DFT results

crystal, symmetry, functional, volume [Å³ per atom]
monoclinic ordered Sn0.2Si0.8, C2/m, HSEsol, 22